Computed values

Compound	Space group	Functional	Result
BaFeP	P4/nmm, tetragonal	r2SCAN+rVV10	ρλ product along the least favorable axis 65.5 ×10⁻¹⁶ Ω m²
LiRu2Ga3	Cmmm, orthorhombic	DFT (r2SCAN)	ρλ product along the least favorable axis 23.4 ×10⁻¹⁶ Ω m²
MoFeRh6	P4/mmm, tetragonal	DFT (r2SCAN)	ρλ product along the least favorable axis 16.7 ×10⁻¹⁶ Ω m²
NbPN3	Amm2, orthorhombic	DFT (r2SCAN)	ρλ product along the least favorable axis 412 ×10⁻¹⁶ Ω m²
Mg6GaSi2	Immm, orthorhombic	DFT (r2SCAN)	ρλ product along the least favorable axis 22.3 ×10⁻¹⁶ Ω m²
Ba2Ir2GaSn3	Cm, monoclinic	DFT (r2SCAN)	ρλ product along the least favorable axis 38.4 ×10⁻¹⁶ Ω m²
Sn2SbSe	P4/mmm, tetragonal	r2SCAN+rVV10	ρλ product along the least favorable axis 17.1 ×10⁻¹⁶ Ω m²
Ta2NbV	P4/mmm, tetragonal	DFT (r2SCAN)	ρλ product along the least favorable axis 10.1 ×10⁻¹⁶ Ω m²
Pd7Au3In	P1	DFT (r2SCAN)	ρλ product along the least favorable axis 16.2 ×10⁻¹⁶ Ω m²
La2RhIr3P4	P-4m2	DFT (r2SCAN)	ρλ product along the least favorable axis 39.3 ×10⁻¹⁶ Ω m²; transport spin polarization Pt -5 %
Ba2InSn7	P-4m2, tetragonal	DFT (r2SCAN)	ρλ product along the least favorable axis 101 ×10⁻¹⁶ Ω m²
Ca5Ga	P4/mmm, tetragonal	DFT (r2SCAN)	ρλ product along the least favorable axis 21.9 ×10⁻¹⁶ Ω m²
CaRh4Ge6	I-42m, tetragonal	DFT (r2SCAN)	ρλ product along the least favorable axis 127 ×10⁻¹⁶ Ω m²
AgSbSeS	P4/mmm, tetragonal	DFT (r2SCAN)	ρλ product along the least favorable axis 59.2 ×10⁻¹⁶ Ω m²
Zr4ZnSnC2	P-6m2, hexagonal	DFT (r2SCAN)	ρλ product along the least favorable axis 76.6 ×10⁻¹⁶ Ω m²
Sc4CSe	C2/c, monoclinic	DFT (r2SCAN)	ρλ product along the least favorable axis 52.8 ×10⁻¹⁶ Ω m²; transport spin polarization Pt -4 %
Mg2Rh3Ir3B4	Pm, monoclinic	DFT (r2SCAN)	ρλ product along the least favorable axis 23.7 ×10⁻¹⁶ Ω m²
Pt3ZnB	C2/m, monoclinic	DFT (r2SCAN)	ρλ product along the least favorable axis 17.7 ×10⁻¹⁶ Ω m²
YNiGa5	P4/mmm	DFT (r2SCAN)	ρλ product along the least favorable axis 18.5 ×10⁻¹⁶ Ω m²
Ta2RuB2	P4/mbm, tetragonal	DFT (r2SCAN)	ρλ product along the least favorable axis 17.2 ×10⁻¹⁶ Ω m²
La2Pd3CuGa4	P-4m2, tetragonal	DFT (r2SCAN)	ρλ product along the least favorable axis 24.4 ×10⁻¹⁶ Ω m²
BiPdIrO6	P42nm, tetragonal	DFT (r2SCAN)	ρλ product along the least favorable axis 157 ×10⁻¹⁶ Ω m²; transport spin polarization Pt -2 %
ZrCr3Ge2	P63/mmc, hexagonal	DFT (r2SCAN)	ρλ product along the least favorable axis 39.3 ×10⁻¹⁶ Ω m²; transport spin polarization Pt -99 %
TiPd12Au3	P4/mmm	DFT (r2SCAN)	ρλ product along the least favorable axis 13.5 ×10⁻¹⁶ Ω m²; transport spin polarization Pt 5 %
BaCuCrTe3	Cmcm, orthorhombic	r2SCAN+rVV10	ρλ product along the least favorable axis 298 ×10⁻¹⁶ Ω m²; transport spin polarization Pt 77 %
Ti2PtSi2	C2/m, monoclinic	DFT (r2SCAN)	ρλ product along the least favorable axis 25.5 ×10⁻¹⁶ Ω m²
Sc6Ni5	Immm, orthorhombic	DFT (r2SCAN)	ρλ product along the least favorable axis 27.5 ×10⁻¹⁶ Ω m²
VRuRhIr	Pmmm, orthorhombic	DFT (r2SCAN)	ρλ product along the least favorable axis 7.99 ×10⁻¹⁶ Ω m²
MnNbPdSe4	Cm, monoclinic	DFT (r2SCAN)	ρλ product along the least favorable axis 116 ×10⁻¹⁶ Ω m²
Au8Sn2Bi	C2/m, monoclinic	DFT (r2SCAN)	ρλ product along the least favorable axis 19.6 ×10⁻¹⁶ Ω m²
La2Pd4AgAl3	P-4m2, tetragonal	DFT (r2SCAN)	ρλ product along the least favorable axis 27.5 ×10⁻¹⁶ Ω m²
Ba7Rh2Ag2	P-1	DFT (r2SCAN)	ρλ product along the least favorable axis 71.8 ×10⁻¹⁶ Ω m²